Simulation summary

3C-SiC (F-43m), F on C's site, charge +2, 1 unpaired electron, no free-carrier scattering
functional: r²SCAN + T-matrix and Boltzmann transport
remark: this method missed its lab check on dopants that give free carriers; the defect's scattering is probably a little low; leaves out scattering by the defect's spin or reorientation; may not be converged in the phonon mesh; rough, as an atom is too loosely held to be harmonic
threshold defect concentration (lowering the lattice thermal conductivity at 300 K by 10%): 2.8e+18 cm⁻³
threshold defect concentration (lowering the lattice thermal conductivity at 300 K by 50%): 3.8e+19 cm⁻³

monoclinic ZrO2 (P21/c), Si on Zr's site, neutral, Si relaxed off the site, averaged over directions
functional: r²SCAN + T-matrix and Boltzmann transport
remark: this method missed its lab check; the host's anharmonic force constants fit less well than usual
threshold defect concentration (lowering the lattice thermal conductivity at 300 K by 10%): 3.9e+19 cm⁻³
threshold defect concentration (lowering the lattice thermal conductivity at 300 K by 50%): 6.2e+20 cm⁻³

ZnInGaO4 (R3m), As substitutional on Ga (As_Ga), modeled as ordered, net charge +2 per defect, ignoring phonon scattering by free carriers, mean over all directions
functional: PBEsol (partly with r²SCAN force constants) + T-matrix and Boltzmann transport
remark: the same calculation in r2SCAN missed its lab check on dopants that give free carriers; the defect's scattering is probably a little low; the real, disordered material conducts heat much less well
threshold defect concentration (lowering the lattice thermal conductivity at 300 K by 10%): 1e+20 cm⁻³

diamond cubic Si, Al in an interstitial position (Al_i), charge state +2, 1 unpaired electron, free-carrier scattering neglected
functional: PBEsol (partly with r²SCAN force constants) + T-matrix and Boltzmann transport
remark: the same calculation in r2SCAN missed its lab check on dopants that give free carriers; leaves out scattering by the defect's spin or reorientation
threshold defect concentration (lowering the lattice thermal conductivity at 300 K by 10%): 1.8e+19 cm⁻³
threshold defect concentration (lowering the lattice thermal conductivity at 300 K by 50%): 3.7e+20 cm⁻³

α-Al2O3 (R-3c), C substitutional on Al (C_Al), direction-averaged, defect charge -1, carrier-phonon scattering not included
functional: PBEsol (partly with r²SCAN force constants) + T-matrix and Boltzmann transport
remark: the same calculation in r2SCAN missed its lab check on dopants that give free carriers; the defect's scattering is probably a little low
threshold defect concentration (lowering the lattice thermal conductivity at 300 K by 10%): 3.1e+19 cm⁻³
threshold defect concentration (lowering the lattice thermal conductivity at 300 K by 50%): 5.2e+20 cm⁻³